With r²SCAN+SOC, we obtain for the (010) face of Pt₂B [Fddd, No. 70] (4.3 Å slab) (remark: doubtful) a DOS within ~0.2 eV of EF of 0.641 states/eV per atom.
Calculations on the (110) surface of TiIrCoSi [F-43m] (8.3 Å film) with r²SCAN (remark: not the ground state) yield a DOS within ~0.2 eV of EF of 0.381 states/eV per atom, a spin polarisation in the vicinity of the Fermi level of 22.83 % and a maximum spin magnetic moment on a single atom of 1.499 Bohr magnetons.
With WC, we obtain for the (101) face of ordered Ba₀.₅Ca₀.₅ [P4/nmm, No. 129] (8.3 Å slab) a DOS within ~0.2 eV of EF of 1.683 states/eV per atom.
Calculations on the (001) face of Hf₂MgS₄ [C2/m, No. 12] (5.5 Å slab) with PBEsol yield a DOS within ~0.2 eV of EF of 0.643 states/eV per atom.
With r²SCAN, we obtain for the (11-20) surface of CaCu2Si [R-3m] (6.1 Å film) a DOS within ~0.2 eV of EF of 0.398 states/eV per atom.
With HSE06, we obtain for the (112̄0) face of Al₃Cu₂Co [P3m1, No. 156] (5.4 Å slab) a DOS within ~0.2 eV of EF of 0.244 states/eV per atom, a spin polarisation in the vicinity of the Fermi level of 14.95 % and a maximum spin magnetic moment on a single atom of 1.827 Bohr magnetons.
With PBEsol, we obtain for the (001) surface of Fe13Si2 [C2/m] (14.0 Å film) a DOS within ~0.2 eV of EF of 0.907 states/eV per atom, a spin polarisation in the vicinity of the Fermi level of -18.59 % and a maximum spin magnetic moment on a single atom of 2.818 Bohr magnetons.
Calculations on the (110) face of Ag₃Au₂Pd₂ [C2/m, No. 12] (11.0 Å slab) with SCAN+rVV10 yield a DOS within ~0.2 eV of EF of 0.313 states/eV per atom.
Calculations on the (001) face of In₅Cu₂Sr [C2/m, No. 12] (12.1 Å slab) with LDA yield a DOS within ~0.2 eV of EF of 0.395 states/eV per atom.
With HISS, we obtain for Al₂Y₆C [Fm3̄m, No. 225] a DOS within ~0.2 eV of EF of 0.655 states/eV per atom.
Calculations on the (001) face of FeSrN₂ [P2₁/c, No. 14] (12.3 Å slab) with r²SCAN yield a DOS within ~0.2 eV of EF of 0.498 states/eV per atom.
With PBEsol, we obtain for the (110) face of Zn₂PtTa [P4mm, No. 99] (6.0 Å slab) a DOS within ~0.2 eV of EF of 0.481 states/eV per atom.
With r²SCAN, we obtain for the (010) face of PtY₂Si [Amm2, No. 38] (7.9 Å slab) a DOS within ~0.2 eV of EF of 0.756 states/eV per atom.
With HLE17, we obtain for a (110) surface slab of Zn₂RuHf₃ (thickness ≈ 9 Å, Os substituted for the outermost Ru) a DOS within ~0.2 eV of EF of 0.701 states/eV per atom.
Calculations on Ti₂HfN₂ [Immm, No. 71] with PBEsol yield a DOS within ~0.2 eV of EF of 0.385 states/eV per atom.
With LDA, we obtain for the (110) face of SnAuPd [I4mm, No. 107] (10.0 Å slab) a DOS within ~0.2 eV of EF of 0.285 states/eV per atom.
With PBEsol, we obtain for RuV₃ [Cmcm, No. 63] a DOS within ~0.2 eV of EF of 0.555 states/eV per atom.
Calculations on TiZrN [Pmn2₁, No. 31] with LDA yield a DOS within ~0.2 eV of EF of 0.530 states/eV per atom.
Calculations on Hf₃MgN [Cmcm, No. 63] with PBEsol yield a DOS within ~0.2 eV of EF of 0.554 states/eV per atom, a Voigt–Reuss–Hill shear modulus of 74.15 GPa, a Hill-averaged Young's modulus of 184.6 GPa, a Hill-averaged Poisson ratio of 0.245, a longitudinal wave velocity of the polycrystalline aggregate of 4.480 km/s and an aggregate shear-wave velocity VS of 2.604 km/s.
Calculations on InV₂ [I4/mmm, No. 139] with TM yield a DOS within ~0.2 eV of EF of 0.728 states/eV per atom and a Fermi velocity averaged over the Fermi surface of 3.367 10⁵ m/s.
Calculations on the (101̄1) face of Al₂ZnLa₄ [R3̄m, No. 166] (13.4 Å slab) with HSE06 yield a DOS within ~0.2 eV of EF of 0.779 states/eV per atom.
With HSE06, we obtain for the (110) face of Ni₄CoFe₅ [P4/mmm, No. 123] (3.5 Å slab) a DOS within ~0.2 eV of EF of 0.253 states/eV per atom, a spin polarisation in the vicinity of the Fermi level of 17.20 % and a maximum spin magnetic moment on a single atom of 3.391 Bohr magnetons.
Calculations on ScHfCu [P4/nmm] with N12 yield a DOS within ~0.2 eV of EF of 1.253 states/eV per atom, a Voigt–Reuss–Hill shear modulus of 43.25 GPa, a Hill-averaged Young's modulus of 112.4 GPa, a C11 of 158.2 GPa, a C12 of 45.35 GPa and a C13 of 74.63 GPa.
Calculations on the (112̄0) face of InZr₂N [R3̄m, No. 166] (8.1 Å slab) with HSE06 yield a DOS within ~0.2 eV of EF of 0.464 states/eV per atom.
Calculations on BaIrGa2 [R-3m] with OFR2 yield a DOS within ~0.2 eV of EF of 0.688 states/eV per atom and a Fermi velocity averaged over the Fermi surface of 5.069 10⁵ m/s.
With HSE06+D3(BJ), we obtain for a 2D sheet of Mn₂NbS₆ [C2/m, No. 12] (thickness of 2 layers) (remark: doubtful: the cells may be in different spin or electronic states, so their differences needn't come from the stated change) a DOS within ~0.2 eV of EF of 0.214 states/eV per atom and a spin polarisation in the vicinity of the Fermi level of 47.56 %.
Calculations on AlMo₆Ti₂ [C2/m, No. 12] with r²SCAN yield a DOS within ~0.2 eV of EF of 0.749 states/eV per atom.
Calculations on Ge₉C [Cm, No. 8] with PBEsol yield a DOS within ~0.2 eV of EF of 0.067 states/eV per atom, a Voigt–Reuss–Hill shear modulus of 54.21 GPa, a Hill-averaged Young's modulus of 132.1 GPa, a Hill-averaged Poisson ratio of 0.218, an estimated Vickers hardness (empirical correlation) of 8.185 GPa and a longitudinal wave velocity of the polycrystalline aggregate of 5.247 km/s.
Calculations on CoTeI [Pmmn, No. 59] with r²SCAN yield a DOS within ~0.2 eV of EF of 0.339 states/eV per atom.
Calculations on the (100) surface of AuAg4Al [Cmmm] (7.8 Å film) with r²SCAN+SOC yield a DOS within ~0.2 eV of EF of 0.358 states/eV per atom.
Calculations on the (010) face of Cu₄Ru₂La₃ [C2/m, No. 12] (8.4 Å slab) with vdW-DF3-opt2 yield a DOS within ~0.2 eV of EF of 0.430 states/eV per atom.
With r²SCAN, we obtain for GaAu₅Ba₂ [I4mm, No. 107] a DOS within ~0.2 eV of EF of 0.378 states/eV per atom.